Simulation summary

## glassy InGaZnO4, O atom (bonded to 2 In and 1 Ga; 3.08 Å from the defect) at interstitial H (charge +1; as a hydroxyl; nearest metals Ga at 2.5 Å, In at 2.6 Å, In at 2.8 Å, Zn at 2.8 Å and Ga at 2.8 Å)
r2SCAN meta-GGA results
remark: not checked against measurements; a learned potential made the glass; without the cell's charged background, about 0.2 eV higher per unit of positive charge; with the core hole its sign may differ
initial-state oxygen 1s core-electron binding energy minus its mean value in the film without defects: -0.14 eV
initial-state O 1s core-level shift (CLS) from the same atom's binding energy in the pristine structure: 0.39 eV

## amorphous In-Ga-Zn-O (In:Ga:Zn = 1:4:1), O atom (bonded to 2 Ga and 1 Zn; 2.86 Å from the defect) at an O vacancy (charge +2; the missing O was bonded to 1 In and 2 Ga; nearest metals Ga at 2.6 Å, In at 2.7 Å, Ga at 3.1 Å, Ga at 3.3 Å and Zn at 3.4 Å)
r2SCAN meta-GGA results
remark: not checked against measurements; a learned potential made the glass; includes a lasting rearrangement of the glass; without the cell's charged background, about 0.2 eV higher per unit of positive charge; with the core hole its sign may differ
initial-state oxygen 1s core-electron binding energy minus its mean value in the film without defects: 0.77 eV
initial-state O 1s core-level shift (CLS) from the same atom's binding energy in the pristine structure: 0.03 eV

## amorphous In-Ga-Zn-O (In:Ga:Zn = 2:1:1), O atom (bonded to 2 In and 1 Ga; to 3 In and 1 Ga without the defect; 2.22 Å from the defect) at an O vacancy (charge +2; the missing O was bonded to 2 In and 1 Ga; nearest metals In at 2.2 Å, Ga at 2.7 Å, Zn at 2.7 Å, In at 2.7 Å and Zn at 3.0 Å)
r2SCAN meta-GGA results
remark: not checked against measurements; a learned potential made the glass; without the cell's charged background, about 0.2 eV higher per unit of positive charge; with the core hole its sign may differ
initial-state oxygen 1s core-electron binding energy minus its mean value in the film without defects: -0.08 eV
initial-state O 1s core-level shift (CLS) from the same atom's binding energy in the pristine structure: 0.21 eV

## amorphous In-Ga-O with In:Ga = 3:1, O atom (bonded to 4 In; 2.90 Å from the defect) at an O vacancy holding one H (charge +1; as H on metal; the missing O was bonded to 3 In; nearest metals In at 2.0 Å, In at 2.1 Å, In at 2.2 Å, In at 3.7 Å and In at 3.7 Å)
r2SCAN meta-GGA results
remark: not checked against measurements; a learned potential made the glass; without the cell's charged background, about 0.2 eV higher per unit of positive charge; with the core hole its sign may differ
initial-state oxygen 1s core-electron binding energy minus its mean value in the film without defects: 0.04 eV
initial-state O 1s core-level shift (CLS) from the same atom's binding energy in the pristine structure: 0.17 eV

## amorphous In-Ga-Zn-O (In:Ga:Zn = 1:3:6), O atom (bonded to 1 In, 1 Ga and 1 Zn; 3.02 Å from the defect) at an O vacancy holding one H (charge +1; as H on metal; the missing O was bonded to 1 Ga and 3 Zn; nearest metals Zn at 1.8 Å, Zn at 1.9 Å, Zn at 2.3 Å, Ga at 2.8 Å and Zn at 3.3 Å)
r2SCAN meta-GGA results
remark: not checked against measurements; a learned potential made the glass; without the cell's charged background, about 0.2 eV higher per unit of positive charge; with the core hole its sign may differ
initial-state oxygen 1s core-electron binding energy minus its mean value in the film without defects: -0.50 eV
initial-state O 1s core-level shift (CLS) from the same atom's binding energy in the pristine structure: -0.05 eV

## amorphous In-Ga-Zn-O (In:Ga:Zn = 4:2:3), O atom (bonded to 2 In and 1 Ga; 2.77 Å from the defect) at an O vacancy (charge +2; the missing O was bonded to 3 In; nearest metals In at 2.3 Å, In at 2.4 Å, In at 2.7 Å, Ga at 3.0 Å and Zn at 3.1 Å)
r2SCAN meta-GGA results
remark: not checked against measurements; a learned potential made the glass; includes a lasting rearrangement of the glass; without the cell's charged background, about 0.2 eV higher per unit of positive charge; with the core hole its sign may differ
initial-state oxygen 1s core-electron binding energy minus its mean value in the film without defects: -0.09 eV
initial-state O 1s core-level shift (CLS) from the same atom's binding energy in the pristine structure: 0.31 eV

## amorphous In-Ga-Zn oxide (In:Ga:Zn = 1:2:1), O atom (bonded to 1 In and 2 Ga; 3.59 Å from the defect) at an O vacancy (charge +2; the missing O was bonded to 1 In and 2 Ga; nearest metals Ga at 2.0 Å, In at 2.4 Å, Ga at 2.6 Å, Zn at 2.6 Å and In at 3.2 Å)
r2SCAN meta-GGA results
remark: not checked against measurements; a learned potential made the glass; includes a lasting rearrangement of the glass; without the cell's charged background, about 0.2 eV higher per unit of positive charge; with the core hole its sign may differ
initial-state oxygen 1s core-electron binding energy minus its mean value in the film without defects: 0.51 eV
initial-state O 1s core-level shift (CLS) from the same atom's binding energy in the pristine structure: 0.30 eV

## amorphous Ga-Zn-O with Ga:Zn = 5:1, O atom (neighbours Ga at 1.84 Å (which has 4 O), Ga at 1.88 Å (4 O), Ga at 1.90 Å (5 O); 2.46 Å from the defect) at interstitial H (charge -1; as H on metal; nearest metals Ga at 1.6 Å, Ga at 2.1 Å, Ga at 3.0 Å, Ga at 3.1 Å and Zn at 3.3 Å)
r2SCAN meta-GGA results
remark: not checked against measurements; a learned potential made the glass; usually not the lowest form at this charge; includes a lasting rearrangement of the glass; without the cell's charged background, about 0.2 eV higher per unit of positive charge; with the core hole its sign may differ
initial-state oxygen 1s core-electron binding energy minus its mean value in the film without defects: -0.22 eV
initial-state O 1s core-level shift (CLS) from the same atom's binding energy in the pristine structure: -0.79 eV

## amorphous In-Ga oxide (In:Ga = 1:1), O atom (bonded to 2 In and 1 Ga; 3.49 Å from the defect) at interstitial H (charge -1; as a hydroxyl; nearest metals Ga at 2.4 Å, Ga at 2.4 Å, Ga at 2.6 Å, In at 2.9 Å and In at 3.1 Å)
r2SCAN meta-GGA results
remark: not checked against measurements; a learned potential made the glass; it may ionize in a larger cell; metals trap two of the electrons, and in HSE06 such forms are almost never as stable as charge +1; includes a lasting rearrangement of the glass; without the cell's charged background, about 0.2 eV higher per unit of positive charge; with the core hole its sign may differ
initial-state oxygen 1s core-electron binding energy minus its mean value in the film without defects: 0.47 eV
initial-state O 1s core-level shift (CLS) from the same atom's binding energy in the pristine structure: 0.21 eV

## amorphous In-Ga-Zn-O (In:Ga:Zn = 3:1:2), O atom (bonded to 4 In; 3.01 Å from the defect) at an O vacancy holding one H (charge +1; as H on metal; the missing O was bonded to 3 In and 1 Zn; nearest metals Zn at 1.7 Å, In at 2.2 Å, In at 2.5 Å, In at 2.6 Å and In at 3.4 Å)
r2SCAN meta-GGA results
remark: not checked against measurements; a learned potential made the glass; includes a lasting rearrangement of the glass; without the cell's charged background, about 0.2 eV higher per unit of positive charge; with the core hole its sign may differ
initial-state oxygen 1s core-electron binding energy minus its mean value in the film without defects: 0.45 eV
initial-state O 1s core-level shift (CLS) from the same atom's binding energy in the pristine structure: 0.08 eV

## amorphous In-Ga-Zn-O (In:Ga:Zn = 10:1:1), O atom (bonded to 4 In; to 3 In without the defect; 3.98 Å from the defect) at an O vacancy holding one H (charge -1; as H on metal; the missing O was bonded to 3 In and 1 Zn; nearest metals In at 1.7 Å, In at 2.0 Å, In at 2.3 Å, In at 3.5 Å and In at 3.9 Å)
r2SCAN meta-GGA results
remark: not checked against measurements; a learned potential made the glass; it may ionize in a larger cell; metals trap two of the electrons, and in HSE06 such forms are almost never as stable as charge +1; without the cell's charged background, about 0.2 eV higher per unit of positive charge; with the core hole its sign may differ
initial-state oxygen 1s core-electron binding energy minus its mean value in the film without defects: 0.02 eV
initial-state O 1s core-level shift (CLS) from the same atom's binding energy in the pristine structure: 0.03 eV

## glassy In2O3, O atom (bonded to 4 In; 2.64 Å from the defect) at interstitial H (charge -1; as a hydroxyl; nearest metals In at 2.5 Å, In at 2.5 Å, In at 2.6 Å, In at 2.8 Å and In at 2.8 Å)
r2SCAN meta-GGA results
remark: not checked against measurements; a learned potential made the glass; it may ionize in a larger cell; metals trap two of the electrons, and in HSE06 such forms are almost never as stable as charge +1; includes a lasting rearrangement of the glass; without the cell's charged background, about 0.2 eV higher per unit of positive charge; with the core hole its sign may differ
initial-state oxygen 1s core-electron binding energy minus its mean value in the film without defects: 0.49 eV
initial-state O 1s core-level shift (CLS) from the same atom's binding energy in the pristine structure: -0.11 eV